Relaxed structures from a DFT study of the reaction O-H* + SnBr4 → O-SnBr3* + HBr (first ligand exchange) on amorphous InGaZnO4 with 6.9 OH per nm²

They can include metastable forms, forms that only their symmetry keeps from distorting, and reference structures, such as a clean host or a free molecule. Many lattices were held, and may come from another functional. Learned potentials proposed many of the starting structures, and made any amorphous part.

A slab (4 Br, 12 Ga, 14 H, 12 In, 55 O, 1 Sn and 12 Zn atoms), relaxed in r2SCAN+rVV10 with the first 49 atoms held:
110
Lattice="10.829 0 0 0.3179 10.7511 0 0 0 27.5" pbc="T T F"
H 6.159 1.301 6.038
H 9.985 6.903 6
O 6.706 1.677 6.732
H 1.831 8.44 6.737
O 10.09 6.826 6.95
O 8.868 9.608 7.05
H 6.772 5.285 7.134
O 2.513 8.651 7.381
H 3.297 10.146 7.561
Zn 3.717 7.121 7.902
Zn 6.086 3.032 8.03
O 6.423 4.947 7.963
O 2.601 5.678 8.016
In 7.698 0.346 8.124
Zn 0.766 6.134 8.088
Ga 9.493 8.29 8.071
O 3.888 10.652 8.162
O 5.386 7.717 8.442
O 4.489 2.702 9.114
O 0.259 7.92 9.051
O 1.716 3.176 9.243
Zn 1.709 9.127 9.236
Ga 4.83 9.322 9.173
O 7.258 2.042 9.269
In 2.622 1.39 9.402
H 9.552 5.044 9.396
O 10.501 5.272 9.447
O 6.345 10.305 9.376
O 8.415 7.617 9.45
In 3.377 4.463 9.578
In 6.727 6.307 9.645
O 9.246 10.389 9.787
O 0.994 0.127 9.881
O 3.435 8.629 10.243
In 5.629 1.426 10.6
O 8.09 4.944 10.619
O 4.987 5.459 10.582
Ga 10.218 0.599 10.681
O 9.913 2.411 10.734
Zn 8.079 2.971 10.749
In 10.23 7.105 10.838
In 7.68 9.351 10.783
In 0.573 3.853 10.89
O 3.678 0.929 11.12
O 2.184 5.177 11.183
Zn 4.381 7.154 11.381
O 6.287 7.765 11.385
O 6.467 2.804 11.964
Zn 2.419 8.977 11.968
O 0.574 8.502 11.871
O 6.61 0.095 11.978
O 1.544 2.381 12.145
Zn 5.477 4.418 12.224
O 10.369 5.482 12.2
O 8.8 8.344 12.408
O 9.985 0.311 12.516
Ga 8.663 4.879 12.505
Ga 2.913 1.194 12.905
O 3.338 7.324 12.922
Ga 7.135 7.699 13.051
Ga 10.317 9.319 13.134
In 2.314 5.461 13.261
O 3.051 10.099 13.326
In 10.737 2.114 13.427
O 8.876 3.237 13.352
O 7.328 5.871 13.426
In 6.594 1.293 13.621
O 4.235 4.59 13.66
O 4.479 1.683 13.879
Zn 4.114 8.633 14.191
O 6.027 8.6 14.184
O 0.983 6.74 14.438
O 1.662 1.322 14.479
O 1.083 4.125 14.598
Ga 4.746 3.261 14.839
O 6.612 3.01 14.942
O 10.77 9.56 14.907
O 7.555 0.061 15.037
H 1.518 7.364 14.972
Zn 1.858 10.272 15.21
O 9.965 2.056 15.433
Ga 8.453 3.207 15.361
O 9.085 5.004 15.433
Ga 7.614 6.114 15.363
O 8.31 7.825 15.376
Ga 10.914 5.408 15.495
Ga 7.077 9.262 15.606
O 2.84 8.627 15.694
Zn 9.32 0.344 15.949
In 1.467 2.576 16.112
O 6.083 5.773 16.233
O 3.581 3.162 16.311
Zn 10.04 8.305 16.269
H 3.26 8.609 16.563
H 5.798 6.587 16.678
O 10.809 6.676 16.91
O 1.208 0.67 16.994
H 3.722 3.88 16.951
O 5.919 9.002 16.975
O 0.562 4.162 17.347
O 9.285 9.772 17.311
H 10.527 3.796 17.657
Br 8.242 2.924 17.804
H 6.206 9.419 17.793
H 1.481 0.427 17.884
H 9.659 9.916 18.187
Br 3.346 5.775 18.326
Sn 0.879 6.077 18.558
Br 0.968 8.467 19.438
Br 10.605 4.966 20.448

A slab (4 Br, 12 Ga, 14 H, 12 In, 55 O, 1 Sn and 12 Zn atoms), relaxed in r2SCAN+rVV10 with the first 49 atoms held:
110
Lattice="10.829 0 0 0.3179 10.7511 0 0 0 27.5" pbc="T T F"
H 6.159 1.301 6.038
H 9.985 6.903 6
O 6.706 1.677 6.732
H 1.831 8.44 6.737
O 10.09 6.826 6.95
O 8.868 9.608 7.05
H 6.772 5.285 7.134
O 2.513 8.651 7.381
H 3.297 10.146 7.561
Zn 3.717 7.121 7.902
Zn 6.086 3.032 8.03
O 6.423 4.947 7.963
O 2.601 5.678 8.016
In 7.698 0.346 8.124
Zn 0.766 6.134 8.088
Ga 9.493 8.29 8.071
O 3.888 10.652 8.162
O 5.386 7.717 8.442
O 4.489 2.702 9.114
O 0.259 7.92 9.051
O 1.716 3.176 9.243
Zn 1.709 9.127 9.236
Ga 4.83 9.322 9.173
O 7.258 2.042 9.269
In 2.622 1.39 9.402
H 9.552 5.044 9.396
O 10.501 5.272 9.447
O 6.345 10.305 9.376
O 8.415 7.617 9.45
In 3.377 4.463 9.578
In 6.727 6.307 9.645
O 9.246 10.389 9.787
O 0.994 0.127 9.881
O 3.435 8.629 10.243
In 5.629 1.426 10.6
O 8.09 4.944 10.619
O 4.987 5.459 10.582
Ga 10.218 0.599 10.681
O 9.913 2.411 10.734
Zn 8.079 2.971 10.749
In 10.23 7.105 10.838
In 7.68 9.351 10.783
In 0.573 3.853 10.89
O 3.678 0.929 11.12
O 2.184 5.177 11.183
Zn 4.381 7.154 11.381
O 6.287 7.765 11.385
O 6.467 2.804 11.964
Zn 2.419 8.977 11.968
O 0.562 8.505 11.887
O 6.572 0.068 11.99
O 1.552 2.333 12.107
Zn 5.396 4.355 12.173
O 10.397 5.521 12.192
O 8.773 8.369 12.447
O 9.993 0.332 12.534
Ga 8.684 4.947 12.465
Ga 2.905 1.2 12.916
O 3.303 7.318 12.902
Ga 7.106 7.694 13.052
Ga 10.312 9.335 13.142
O 8.906 3.286 13.243
In 2.262 5.447 13.269
O 3.057 10.108 13.321
In 10.79 2.155 13.464
O 7.421 5.91 13.484
O 4.237 4.63 13.643
In 6.482 1.211 13.653
O 4.447 1.767 13.901
O 5.969 8.49 14.224
Zn 4.04 8.615 14.204
O 0.95 4.032 14.435
O 1.657 1.315 14.515
O 1.085 6.625 14.623
Ga 4.81 3.369 14.862
O 10.707 9.515 14.935
O 6.646 2.897 14.988
Ga 8.463 3.23 15.104
H 1.597 7.287 15.139
O 7.737 10.735 15.101
Zn 1.799 10.283 15.292
O 9.812 2.02 15.432
Ga 7.621 6.082 15.433
O 9.056 4.931 15.569
Ga 10.962 5.288 15.64
O 8.201 7.802 15.686
O 2.79 8.629 15.719
Ga 6.929 9.194 15.672
Zn 9.224 0.268 15.841
In 1.564 2.6 16.144
O 6.046 5.445 16.076
O 3.662 3.241 16.326
Zn 10.035 8.278 16.417
H 5.552 6.113 16.57
H 3.253 8.648 16.568
O 1.419 0.687 17.028
H 3.732 3.983 16.955
O 10.71 6.633 17.019
O 5.678 9.125 16.974
O 0.814 4.265 17.126
O 9.744 9.92 17.409
H 5.743 9.8 17.655
H 0.865 0.48 17.79
Br 7.839 2.736 18.048
H 9.254 9.974 18.232
Sn 0.836 5.761 18.543
Br 3.38 5.839 18.486
H 9.021 3.237 18.74
Br 0.577 7.831 19.974
Br 10.592 4.164 20.184

A slab (4 Br, 12 Ga, 14 H, 12 In, 55 O, 1 Sn and 12 Zn atoms), relaxed in r2SCAN+rVV10 with the first 49 atoms held:
110
Lattice="10.829 0 0 0.3179 10.7511 0 0 0 27.5" pbc="T T F"
H 6.159 1.301 6.038
H 9.985 6.903 6
O 6.706 1.677 6.732
H 1.831 8.44 6.737
O 10.09 6.826 6.95
O 8.868 9.608 7.05
H 6.772 5.285 7.134
O 2.513 8.651 7.381
H 3.297 10.146 7.561
Zn 3.717 7.121 7.902
Zn 6.086 3.032 8.03
O 6.423 4.947 7.963
O 2.601 5.678 8.016
In 7.698 0.346 8.124
Zn 0.766 6.134 8.088
Ga 9.493 8.29 8.071
O 3.888 10.652 8.162
O 5.386 7.717 8.442
O 4.489 2.702 9.114
O 0.259 7.92 9.051
O 1.716 3.176 9.243
Zn 1.709 9.127 9.236
Ga 4.83 9.322 9.173
O 7.258 2.042 9.269
In 2.622 1.39 9.402
H 9.552 5.044 9.396
O 10.501 5.272 9.447
O 6.345 10.305 9.376
O 8.415 7.617 9.45
In 3.377 4.463 9.578
In 6.727 6.307 9.645
O 9.246 10.389 9.787
O 0.994 0.127 9.881
O 3.435 8.629 10.243
In 5.629 1.426 10.6
O 8.09 4.944 10.619
O 4.987 5.459 10.582
Ga 10.218 0.599 10.681
O 9.913 2.411 10.734
Zn 8.079 2.971 10.749
In 10.23 7.105 10.838
In 7.68 9.351 10.783
In 0.573 3.853 10.89
O 3.678 0.929 11.12
O 2.184 5.177 11.183
Zn 4.381 7.154 11.381
O 6.287 7.765 11.385
O 6.467 2.804 11.964
Zn 2.419 8.977 11.968
O 0.549 8.538 11.864
O 6.546 0.05 11.989
O 1.533 2.38 12.162
O 10.403 5.52 12.201
Zn 5.66 4.556 12.285
Ga 8.677 4.977 12.427
O 9.955 0.319 12.535
O 8.757 8.297 12.489
Ga 2.897 1.201 12.895
O 3.327 7.343 12.914
Ga 7.088 7.533 13.054
Ga 10.284 9.309 13.146
O 8.943 3.305 13.199
O 7.174 5.702 13.207
In 2.331 5.466 13.258
O 3.063 10.115 13.329
In 10.737 2.118 13.467
In 6.477 1.211 13.636
O 4.291 4.671 13.688
O 4.422 1.74 13.922
Zn 4.081 8.637 14.226
O 6.002 8.325 14.281
O 0.984 6.731 14.42
O 1.6 1.321 14.499
O 1.057 4.115 14.598
Ga 4.794 3.338 14.844
O 10.692 9.562 14.93
O 6.63 2.865 15.026
Ga 8.394 3.382 14.988
H 1.507 7.36 14.969
O 7.745 10.682 15.034
H 5.748 6.024 15.288
Zn 1.808 10.294 15.281
O 9.706 2.141 15.478
O 9.025 5.076 15.457
Ga 10.899 5.434 15.493
O 2.734 8.617 15.667
Ga 6.907 9.173 15.682
Zn 9.18 0.323 15.776
O 8.207 7.876 16.05
In 1.582 2.617 16.121
O 6.073 5.564 16.075
O 3.642 3.255 16.334
Ga 7.77 6.129 16.444
Zn 10.094 8.411 16.497
H 3.141 8.557 16.542
O 5.521 9.407 16.823
H 3.725 4.033 16.917
O 10.84 6.692 16.913
O 1.431 0.733 17.04
O 0.443 4.114 17.27
H 5.516 10.251 17.285
O 9.911 10.119 17.428
H 10.432 3.69 17.515
H 0.736 0.523 17.678
Br 3.104 5.996 18.146
H 9.358 10.114 18.216
Br 8.278 5.463 18.65
Sn 0.623 5.905 18.653
Br 0.258 8.043 19.911
Br 0.453 4.245 20.502

A slab (4 Br, 12 Ga, 14 H, 12 In, 55 O, 1 Sn and 12 Zn atoms), relaxed in r2SCAN+rVV10 with the first 49 atoms held:
110
Lattice="10.829 0 0 0.3179 10.7511 0 0 0 27.5" pbc="T T F"
H 6.159 1.301 6.038
H 9.985 6.903 6
O 6.706 1.677 6.732
H 1.831 8.44 6.737
O 10.09 6.826 6.95
O 8.868 9.608 7.05
H 6.772 5.285 7.134
O 2.513 8.651 7.381
H 3.297 10.146 7.561
Zn 3.717 7.121 7.902
Zn 6.086 3.032 8.03
O 6.423 4.947 7.963
O 2.601 5.678 8.016
In 7.698 0.346 8.124
Zn 0.766 6.134 8.088
Ga 9.493 8.29 8.071
O 3.888 10.652 8.162
O 5.386 7.717 8.442
O 4.489 2.702 9.114
O 0.259 7.92 9.051
O 1.716 3.176 9.243
Zn 1.709 9.127 9.236
Ga 4.83 9.322 9.173
O 7.258 2.042 9.269
In 2.622 1.39 9.402
H 9.552 5.044 9.396
O 10.501 5.272 9.447
O 6.345 10.305 9.376
O 8.415 7.617 9.45
In 3.377 4.463 9.578
In 6.727 6.307 9.645
O 9.246 10.389 9.787
O 0.994 0.127 9.881
O 3.435 8.629 10.243
In 5.629 1.426 10.6
O 8.09 4.944 10.619
O 4.987 5.459 10.582
Ga 10.218 0.599 10.681
O 9.913 2.411 10.734
Zn 8.079 2.971 10.749
In 10.23 7.105 10.838
In 7.68 9.351 10.783
In 0.573 3.853 10.89
O 3.678 0.929 11.12
O 2.184 5.177 11.183
Zn 4.381 7.154 11.381
O 6.287 7.765 11.385
O 6.467 2.804 11.964
Zn 2.419 8.977 11.968
O 6.597 0.094 11.965
O 0.588 8.456 11.951
O 1.555 2.368 12.18
O 10.39 5.51 12.213
Zn 5.66 4.588 12.307
O 8.799 8.311 12.344
Ga 8.654 4.97 12.455
O 10.031 0.306 12.552
Ga 2.924 1.238 12.858
O 3.3 7.337 12.909
Ga 10.249 9.281 13.128
O 8.855 3.254 13.194
O 7.132 5.708 13.192
Ga 7.165 7.569 13.178
In 2.289 5.442 13.274
O 3.004 10.16 13.299
In 10.737 2.194 13.446
In 6.537 1.325 13.565
O 4.229 4.598 13.673
O 4.434 1.663 13.913
Zn 4.083 8.625 14.14
O 5.94 8.68 14.138
O 0.921 4.126 14.488
O 1.59 1.348 14.631
Ga 4.694 3.259 14.823
O 1.316 6.642 14.792
O 7.519 0.11 14.939
O 8.223 7.837 14.911
O 10.762 9.583 14.927
Zn 1.816 10.235 14.906
Ga 8.376 3.368 15.028
O 6.569 2.96 15.051
H 1.848 7.347 15.222
O 9.788 2.175 15.442
O 9.093 4.996 15.4
Ga 7.128 9.251 15.432
Zn 9.279 0.365 15.649
Ga 10.96 5.468 15.683
O 2.837 8.742 15.674
In 1.335 2.724 16.119
Ga 8.383 6.516 16.208
O 3.531 3.176 16.311
H 3.069 8.745 16.611
Zn 10.731 8.58 16.679
O 10.132 6.824 16.793
H 3.71 3.834 16.994
O 0.851 4.461 17.181
O 6.92 6.167 17.18
O 7.022 9.188 17.265
O 9.656 10.207 17.428
O 0.897 1.074 17.471
H 6.65 6.974 17.635
H 6.481 9.874 17.673
H 8.747 9.917 17.689
H 1.725 0.693 17.802
H 0.248 4.399 17.936
Br 8.96 2.584 18.618
Br 1.437 8.917 18.6
Sn 10.363 0.502 19.042
Br 9.152 10.011 20.595
Br 1.237 1.38 20.67

A slab (4 Br, 12 Ga, 14 H, 12 In, 55 O, 1 Sn and 12 Zn atoms), relaxed in r2SCAN+rVV10 with the first 49 atoms held:
110
Lattice="10.829 0 0 0.3179 10.7511 0 0 0 27.5" pbc="T T F"
H 6.159 1.301 6.038
H 9.985 6.903 6
O 6.706 1.677 6.732
H 1.832 8.44 6.737
O 10.09 6.826 6.95
O 8.868 9.608 7.05
H 6.772 5.285 7.134
O 2.513 8.651 7.381
H 3.297 10.146 7.561
Zn 3.717 7.121 7.902
Zn 6.086 3.032 8.03
O 6.423 4.947 7.963
O 2.601 5.678 8.016
In 7.698 0.346 8.124
Zn 0.766 6.134 8.088
Ga 9.493 8.29 8.071
O 3.888 10.652 8.162
O 5.386 7.717 8.442
O 4.489 2.702 9.114
O 0.259 7.92 9.051
O 1.716 3.176 9.243
Zn 1.709 9.127 9.236
Ga 4.83 9.322 9.173
O 7.258 2.042 9.269
In 2.622 1.39 9.402
H 9.552 5.044 9.396
O 10.501 5.272 9.447
O 8.415 7.617 9.45
O 6.345 10.305 9.376
In 3.377 4.463 9.578
In 6.727 6.307 9.645
O 9.246 10.39 9.787
O 0.994 0.127 9.881
O 3.435 8.628 10.243
In 5.629 1.426 10.6
O 8.09 4.944 10.619
O 4.987 5.459 10.582
Ga 10.218 0.599 10.681
O 9.913 2.411 10.734
Zn 8.079 2.971 10.749
In 10.23 7.105 10.838
In 7.68 9.351 10.783
In 0.573 3.853 10.89
O 3.678 0.929 11.12
O 2.184 5.177 11.183
Zn 4.381 7.154 11.381
O 6.286 7.765 11.385
O 6.467 2.804 11.964
Zn 2.419 8.978 11.968
O 0.561 8.513 11.881
O 6.601 0.08 11.982
O 1.534 2.364 12.134
O 10.401 5.537 12.219
Zn 5.66 4.565 12.293
Ga 8.671 4.981 12.439
O 9.953 0.355 12.529
O 8.761 8.318 12.453
Ga 2.891 1.192 12.875
O 3.304 7.312 12.905
Ga 7.104 7.545 13.092
Ga 10.273 9.344 13.089
O 8.912 3.317 13.232
O 7.17 5.714 13.23
In 2.293 5.423 13.279
O 3.04 10.104 13.333
In 10.753 2.18 13.478
In 6.52 1.248 13.618
O 4.231 4.569 13.636
O 4.441 1.641 13.902
Zn 4.074 8.588 14.182
O 5.996 8.571 14.159
O 1.64 1.343 14.479
O 0.951 4.048 14.562
Ga 4.713 3.242 14.795
O 1.288 6.593 14.788
O 10.77 9.647 14.844
O 6.586 2.924 15.026
Ga 8.383 3.344 15.033
O 7.391 0.056 15.152
H 1.835 7.303 15.213
Zn 1.875 10.303 15.193
O 8.363 7.872 15.438
O 9.722 2.1 15.469
Ga 7.055 9.157 15.542
O 9.094 4.892 15.691
O 2.796 8.643 15.681
Zn 9.212 0.316 15.813
Ga 0.246 5.345 15.783
In 1.518 2.549 16.143
O 3.625 3.14 16.318
Br 5.337 6.114 16.341
Zn 10.364 8.43 16.26
Ga 8.549 6.416 16.533
H 3.107 8.59 16.602
H 3.751 3.892 16.915
O 1.375 0.651 17.016
O 10.373 6.697 16.961
O 1.005 4.285 17.219
O 6.192 9.03 17.205
O 9.912 9.993 17.396
H 0.662 0.405 17.621
H 6.19 9.847 17.723
H 0.607 4.372 18.091
H 9.283 9.897 18.121
O 7.716 6.561 18.193
Sn 5.751 7.364 18.618
H 8.343 6.84 18.878
Br 3.456 8.438 18.887
Br 5.3 5.357 20.07
Br 7.036 8.855 20.263

A slab (3 Br, 12 Ga, 13 H, 12 In, 55 O, 1 Sn and 12 Zn atoms), relaxed in r2SCAN+rVV10 with the first 49 atoms held:
108
Lattice="10.829 0 0 0.3179 10.7511 0 0 0 27.5" pbc="T T F"
H 6.159 1.301 6.038
H 9.985 6.903 6
O 6.706 1.677 6.732
H 1.831 8.44 6.737
O 10.09 6.826 6.95
O 8.868 9.608 7.05
H 6.772 5.285 7.134
O 2.513 8.651 7.381
H 3.297 10.146 7.561
Zn 3.717 7.121 7.902
Zn 6.086 3.032 8.03
O 6.423 4.947 7.963
O 2.601 5.678 8.016
In 7.698 0.346 8.124
Zn 0.766 6.134 8.088
Ga 9.493 8.29 8.071
O 3.888 10.652 8.162
O 5.386 7.717 8.442
O 4.489 2.702 9.114
O 0.259 7.92 9.051
O 1.716 3.176 9.243
Zn 1.709 9.127 9.236
Ga 4.83 9.322 9.173
O 7.258 2.042 9.269
In 2.622 1.39 9.402
H 9.552 5.044 9.396
O 10.501 5.272 9.447
O 6.345 10.305 9.376
O 8.415 7.617 9.45
In 3.377 4.463 9.578
In 6.727 6.307 9.645
O 9.246 10.389 9.787
O 0.994 0.127 9.881
O 3.435 8.629 10.243
In 5.629 1.426 10.6
O 8.09 4.944 10.619
O 4.987 5.459 10.582
Ga 10.218 0.599 10.681
O 9.913 2.411 10.734
Zn 8.079 2.971 10.749
In 10.23 7.105 10.838
In 7.68 9.351 10.783
In 0.573 3.853 10.89
O 3.678 0.929 11.12
O 2.184 5.177 11.183
Zn 4.381 7.154 11.381
O 6.287 7.765 11.385
O 6.467 2.804 11.964
Zn 2.419 8.977 11.968
O 0.555 8.506 11.905
O 6.571 0.065 11.983
O 1.525 2.303 12.085
O 10.395 5.538 12.215
Zn 5.665 4.567 12.294
Ga 8.67 4.979 12.44
O 9.955 0.329 12.538
O 8.756 8.308 12.498
Ga 2.89 1.194 12.877
O 3.321 7.336 12.915
Ga 7.085 7.538 13.07
Ga 10.281 9.327 13.146
O 8.897 3.287 13.189
O 7.16 5.708 13.213
In 2.331 5.456 13.256
O 3.039 10.112 13.336
In 10.756 2.163 13.445
In 6.537 1.265 13.607
O 4.265 4.622 13.671
O 4.447 1.668 13.892
Zn 4.109 8.64 14.187
O 6.028 8.427 14.258
O 0.989 4.048 14.371
O 1.628 1.361 14.498
O 1.177 6.657 14.711
Ga 4.725 3.259 14.795
O 10.754 9.605 14.923
O 6.597 2.953 15.029
Ga 8.385 3.401 14.995
O 7.452 0.03 15.052
H 1.71 7.324 15.209
Zn 1.869 10.321 15.245
O 9.082 5.09 15.354
O 9.739 2.19 15.472
Ga 10.965 5.304 15.486
O 2.83 8.652 15.691
Ga 6.941 9.246 15.66
Zn 9.223 0.374 15.767
O 8.308 8.028 15.966
In 1.491 2.624 16.143
O 3.607 3.193 16.298
Zn 10.228 8.526 16.499
Ga 8.431 6.321 16.606
H 3.268 8.677 16.553
O 5.655 9.411 16.929
O 1.406 0.726 17.039
O 0.758 4.393 17.034
H 3.79 3.766 17.058
O 10.305 6.647 17.064
H 5.578 10.302 17.286
O 7.142 5.467 17.493
O 9.97 10.221 17.457
H 0.658 0.492 17.609
H 6.652 6.027 18.104
H 9.34 10.221 18.183
Sn 0.75 5.748 18.522
Br 1.662 8.085 18.804
Br 2.85 4.616 19.433
Br 9.818 5.275 20.177

A slab (3 Br, 12 Ga, 13 H, 12 In, 55 O, 1 Sn and 12 Zn atoms), relaxed in r2SCAN+rVV10 with the first 49 atoms held:
108
Lattice="10.829 0 0 0.3179 10.7511 0 0 0 27.5" pbc="T T F"
H 6.159 1.301 6.038
H 9.985 6.903 6
O 6.706 1.677 6.732
H 1.831 8.44 6.737
O 10.09 6.826 6.95
O 8.868 9.608 7.05
H 6.772 5.285 7.134
O 2.513 8.651 7.381
H 3.297 10.146 7.561
Zn 3.717 7.121 7.902
Zn 6.086 3.032 8.03
O 6.423 4.947 7.963
O 2.601 5.678 8.016
In 7.698 0.346 8.124
Zn 0.766 6.134 8.088
Ga 9.493 8.29 8.071
O 3.888 10.652 8.162
O 5.386 7.717 8.442
O 4.489 2.702 9.114
O 0.259 7.92 9.051
O 1.716 3.176 9.243
Zn 1.709 9.127 9.236
Ga 4.83 9.322 9.173
O 7.258 2.042 9.269
In 2.622 1.39 9.402
H 9.552 5.044 9.396
O 10.501 5.272 9.447
O 6.345 10.305 9.376
O 8.415 7.617 9.45
In 3.377 4.463 9.578
In 6.727 6.307 9.645
O 9.246 10.389 9.787
O 0.994 0.127 9.881
O 3.435 8.629 10.243
In 5.629 1.426 10.6
O 8.09 4.944 10.619
O 4.987 5.459 10.582
Ga 10.218 0.599 10.681
O 9.913 2.411 10.734
Zn 8.079 2.971 10.749
In 10.23 7.105 10.838
In 7.68 9.351 10.783
In 0.573 3.853 10.89
O 3.678 0.929 11.12
O 2.184 5.177 11.183
Zn 4.381 7.154 11.381
O 6.287 7.765 11.385
O 6.467 2.804 11.964
Zn 2.419 8.977 11.968
O 0.56 8.505 11.899
O 6.571 0.066 11.983
O 1.526 2.303 12.083
O 10.392 5.538 12.218
Zn 5.664 4.57 12.296
Ga 8.666 4.978 12.441
O 9.954 0.333 12.535
O 8.761 8.315 12.473
Ga 2.89 1.196 12.875
O 3.316 7.332 12.915
Ga 7.098 7.548 13.082
Ga 10.281 9.327 13.131
O 8.898 3.282 13.185
O 7.161 5.715 13.217
In 2.32 5.454 13.257
O 3.034 10.113 13.34
In 10.76 2.161 13.443
In 6.525 1.26 13.608
O 4.258 4.621 13.669
O 4.443 1.667 13.896
O 6.021 8.477 14.237
Zn 4.107 8.634 14.178
O 0.979 4.052 14.373
O 1.642 1.377 14.5
O 1.155 6.662 14.706
Ga 4.717 3.261 14.796
O 10.784 9.628 14.894
O 6.588 2.95 15.033
Ga 8.38 3.367 14.987
O 7.437 0.056 15.08
H 1.703 7.321 15.198
Zn 1.875 10.329 15.226
O 9.068 5.035 15.39
O 9.743 2.168 15.466
Ga 10.951 5.303 15.494
O 8.419 7.97 15.619
Ga 7.028 9.207 15.623
O 2.831 8.652 15.685
Zn 9.231 0.358 15.775
In 1.484 2.626 16.149
O 3.602 3.204 16.303
Zn 10.264 8.478 16.4
Ga 8.393 6.361 16.508
H 3.192 8.607 16.579
O 1.395 0.719 17.029
O 0.758 4.393 17.032
O 10.265 6.635 17.043
H 3.806 3.768 17.062
O 6.024 9.076 17.129
O 6.943 5.874 17.417
O 9.929 10.124 17.423
H 0.681 0.48 17.635
H 5.869 9.91 17.582
H 6.449 6.661 17.69
H 9.291 10.09 18.142
Sn 0.636 5.697 18.557
Br 1.674 7.985 18.802
Br 2.569 4.452 19.642
Br 9.545 5.277 20.039

A slab (3 Br, 12 Ga, 13 H, 12 In, 55 O, 1 Sn and 12 Zn atoms), relaxed in r2SCAN+rVV10 with the first 49 atoms held:
108
Lattice="10.829 0 0 0.3179 10.7511 0 0 0 27.5" pbc="T T F"
H 6.159 1.301 6.038
H 9.985 6.903 6
O 6.706 1.677 6.732
H 1.831 8.44 6.737
O 10.09 6.826 6.95
O 8.868 9.608 7.05
H 6.772 5.285 7.134
O 2.513 8.651 7.381
H 3.297 10.146 7.561
Zn 3.717 7.121 7.902
Zn 6.086 3.032 8.03
O 6.423 4.947 7.963
O 2.601 5.678 8.016
In 7.698 0.346 8.124
Zn 0.766 6.134 8.088
Ga 9.493 8.29 8.071
O 3.888 10.652 8.162
O 5.386 7.717 8.442
O 4.489 2.702 9.114
O 0.259 7.92 9.051
O 1.716 3.176 9.243
Zn 1.709 9.127 9.236
Ga 4.83 9.322 9.173
O 7.258 2.042 9.269
In 2.622 1.39 9.402
H 9.552 5.044 9.396
O 10.501 5.272 9.447
O 6.345 10.305 9.376
O 8.415 7.617 9.45
In 3.377 4.463 9.578
In 6.727 6.307 9.645
O 9.246 10.389 9.787
O 0.994 0.127 9.881
O 3.435 8.629 10.243
In 5.629 1.426 10.6
O 8.09 4.944 10.619
O 4.987 5.459 10.582
Ga 10.218 0.599 10.681
O 9.913 2.411 10.734
Zn 8.079 2.971 10.749
In 10.23 7.105 10.838
In 7.68 9.351 10.783
In 0.573 3.853 10.89
O 3.678 0.929 11.12
O 2.184 5.177 11.183
Zn 4.381 7.154 11.381
O 6.287 7.765 11.385
O 6.467 2.804 11.964
Zn 2.419 8.977 11.968
O 0.548 8.512 11.904
O 6.562 0.062 11.987
O 1.537 2.356 12.157
O 10.414 5.531 12.21
Zn 5.681 4.574 12.279
O 9.973 0.341 12.541
Ga 8.69 4.976 12.459
O 8.738 8.297 12.49
Ga 2.905 1.215 12.864
O 3.315 7.346 12.911
Ga 7.07 7.52 13.064
Ga 10.239 9.33 13.12
O 8.885 3.28 13.193
O 7.166 5.699 13.209
In 2.327 5.436 13.287
O 3.058 10.126 13.301
In 10.74 2.213 13.495
In 6.549 1.274 13.608
O 4.292 4.652 13.659
O 4.432 1.7 13.907
Zn 4.088 8.586 14.228
O 6.016 8.384 14.274
O 1.547 1.286 14.528
O 1.049 4.05 14.529
Ga 4.785 3.303 14.774
O 1.393 6.592 14.855
O 10.71 9.54 14.895
Zn 1.789 10.17 14.95
O 6.627 2.945 15.021
Ga 8.416 3.447 15.035
O 7.773 10.739 15.014
O 9.168 5.105 15.306
H 1.882 7.295 15.333
O 9.713 2.166 15.474
Zn 9.205 0.348 15.732
Ga 0.242 5.358 15.728
Ga 6.9 9.24 15.651
O 2.912 8.825 15.772
In 1.685 2.529 16.123
O 3.727 3.246 16.329
O 8.19 8.104 16.254
O 5.397 10.118 16.453
Ga 8.525 6.319 16.635
Zn 10.291 8.512 16.608
H 5.349 0.226 16.809
H 3.774 4.043 16.875
O 10.347 6.65 16.963
O 1.957 0.55 17.142
O 0.923 4.177 17.151
O 10.149 10.303 17.387
Sn 3.604 9.433 17.55
H 1.153 0.305 17.637
O 7.526 5.154 17.564
Br 4.931 7.18 17.649
H 0.561 4.258 18.04
H 6.83 5.569 18.086
H 9.656 10.372 18.21
Br 1.605 8.501 18.848
Br 4.64 10.741 19.443
